[r²SCAN+U] Ca₂FMoO₄ (C2/m): energy above the convex hull = 78 meV/atom, crystal density = 4.51 g/cm³
[r²SCAN] Fe-Rh-Cu compound FeRhCu₂ (I4̄m2): m(Fe) = 3.28 μ_B, m(Rh) = 0.62 μ_B
[r²SCAN] lanthanum copper selenide LaCu₃Se₃ (P3̄1m): Cu quadrupolar coupling magnitude = 5.66 MHz, highest-frequency Cu NQR line = 3.17 MHz, selenium electric field gradient (Vzz) = 3.02 ×10²¹ V/m², Se-site field-gradient asymmetry parameter = 0.15
[r²SCAN] Ti2NbZn6 (P6/mmm): Nb quadrupolar coupling magnitude = 146 MHz, highest-frequency Nb NQR line = 24.3 MHz, zinc electric field gradient (Vzz) = 4.47 ×10²¹ V/m², Zn-site field-gradient asymmetry parameter = 0.44, Zn quadrupolar coupling magnitude = 13.2 MHz, highest-frequency Zn NQR line = 3.82 MHz
[r²SCAN] Y-Rh-Bi compound Y₃Rh₈Bi (R3m): incompressibility = 163 GPa
[r²SCAN] iridium boride Ir₃B₂ (Fdd2): reflectance at a wavelength of 450 nm = 47 %, reflectance at a wavelength of 550 nm = 50 %, reflectance at a wavelength of 633 nm = 55 %, reflectance at a wavelength of 650 nm = 56 %
[r²SCAN] thallium calcium mercury fluoride Tl₃Ca₂HgF₉ (P3̄m1): electron DOS effective mass = 2.1 mₑ, effective density of states for electrons at T = 300 K = 7.7e+19 cm^-3, splitting between the lowest and second-lowest conduction bands = 1.11 eV, mh = 14 mₑ, hole DOS effective mass = 22 mₑ, effective DOS Nv (T = 300 K) = 2.7e+21 cm^-3
[r²SCAN] calcium nickel rhodium boride Ca₂NiRh₄B₄ (Fmmm): atomic volume = 13.0 Å^3/atom
[r²SCAN+U] Ba₃NiO₉Sb₂ (P3̄m1): CBM effective mass = 0.25 mₑ
[r²SCAN] strontium copper rhodium oxide SrCu₃Rh₄O₁₂ (Im3̄): E_form = -1.13 eV per atom
[HSE] palladinite (OPd): calculated E_gap = 0.90 eV [observed: optical gap = 0.6 eV (298 K, diffuse reflectance)]
[r²SCAN] U-Co-Al compound UCoAl (P6̄2m): m(U) = 1.79 μ_B
[r²SCAN+rVV10] C₂H₈Br₂N₄S₂Se (P2₁/c): energy above the convex hull = 89 meV/atom, atomization energy per atom = 3.72 eV per atom, crystal density = 2.52 g/cm³
[r²SCAN] iridium molybdenum silicide Ir₂MoSi (P4/mmm): net magnetization = 0.00 Bohr magnetons per atom
[r²SCAN] Ba5IrAg2 (C2/c): 5p-projected electron count per Ba site in the occupied bands = 6.0, barycentre of the filled part of the Ba 5p band referenced to the Fermi energy = -14.15 eV, 5d-projected electron count per Ir site in the occupied bands = 8.9, barycentre of the filled part of the Ir 5d band referenced to the Fermi energy = -1.70 eV, 4d-projected electron count per Ag site in the occupied bands = 9.9, barycentre of the filled part of the Ag 4d band referenced to the Fermi energy = -4.85 eV
[r²SCAN+rVV10] bismuth sulfide BiS₂ (C2/m): stiffness coefficient c11 = 109 GPa, stiffness coefficient c12 = 37.6 GPa, stiffness coefficient c13 = 20.5 GPa, stiffness coefficient c22 = 86.0 GPa, stiffness coefficient c23 = 14.7 GPa, stiffness coefficient c33 = 42.1 GPa
[r²SCAN] Ra3Y2O5Cl2 (I4/mmm): average Bader charge of Ra = 1.59 e, average Bader charge of Y = 2.15 e, average Bader charge of O = -1.48 e, average Bader charge of Cl = -0.84 e
[r²SCAN] holmium palladium sulfide HoPd₃S₄ (Pm3̄n): electronic density of states at the Fermi level N(EF) = 0.42 per eV per atom
[r²SCAN+rVV10] titanium telluride Ti₂Te₃ (P2₁/m): Bader volume averaged over Ti sites = 11.7 Å^3, Bader volume averaged over Te sites = 34.8 Å^3
[r²SCAN shifted to the HSE06 gap] magnesium zinc iridium oxide Mg₂ZnIrO₆ (R3): n(0) = 2.57, electronic dielectric constant = 6.58, index of refraction at 589 nm = 3.47, Δn(λ → ∞) = 0.108, birefringence at a wavelength of 589 nm = 0.510, direct optical absorption onset E_onset at 1 μm⁻¹ = 2.02 eV
[r²SCAN+rVV10] La6As3Se2S (C2/m): wavelength of the reflectance dip = 390 nm, reflectance at the dip = 24 %
[r²SCAN+rVV10] thallium silver aluminum selenide TlAg₂AlSe₄ (I4̄): electron mass m* in the basal (ab) plane = 0.093 mₑ, electron mass parallel to the c-axis = 0.097 mₑ
[r²SCAN] WC-type MoN (P6̄m2): spectral width of the indefinite-permittivity range = 0.00 eV, mean ε2 over 800–2500 nm (interband only, no Drude term) = 28
[r²SCAN] Co-Rh-Ir compound Co₂RhIr₂ (Cmmm): E_form = 0.04 eV per atom
[r²SCAN+U] sodium chromium tungsten oxide NaCrW₂O₈ (P2/c): electron mass parallel to the c-axis = 1.5 mₑ, electron effective mass along the b axis = 2.2 mₑ
[r²SCAN] Ta2Fe3Ir (P63/mmc) (remark: metallic, and in good metals electrons carry most of the heat): bulk/shear modulus ratio = 2.42, compressional wave velocity = 4.80 km/s, vt = 2.48 km/s, average sound velocity = 2.77 km/s, Debye temperature = 342 K, theoretical minimum κL = 0.93 W m-1 K-1
[r²SCAN] Nb-Mn-Pt compound NbMn₂Pt₃ (P4/mmm): nearest-neighbour Mn–Pt distance = 2.71 Å, minimum Nb–Nb interatomic distance = 2.82 Å
[r²SCAN+rVV10] UTe2I2 (C2/m): CBM effective mass = 8.30 mₑ
[r²SCAN] YbNi2Si2 (I4/mmm): DOS at the Fermi level (SOC included) = 1.44 per eV per atom
[r²SCAN+rVV10] Rb6SeI2Cl2 (C2/m): average Bader charge of Rb = 0.82 e, average Bader charge of Se = -1.51 e, average Bader charge of I = -0.84 e, average Bader charge of Cl = -0.87 e
[r²SCAN] Co-Pt-Al compound CoPt₂Al₄ (R3̄m): Bader volume averaged over Co sites = 14.4 Å^3, Bader volume averaged over Pt sites = 32.6 Å^3, Bader volume averaged over Al sites = 5.7 Å^3
[r²SCAN] Ti-Pt compound TiPt (P2₁/m): titanium 3d density of states at the Fermi energy per eV per titanium atom = 0.86, platinum 5d density of states at the Fermi energy per eV per platinum atom = 0.18